C at the fcc Rh Σ9 (114)[1-10] symmetric tilt GB, one impurity atom per 1.23 nm² / r2SCAN (remark: this method missed its lab check) / minimum segregation energy over all sites, relative to an interstitial site in bulk Rh (negative if bound): -0.56 eV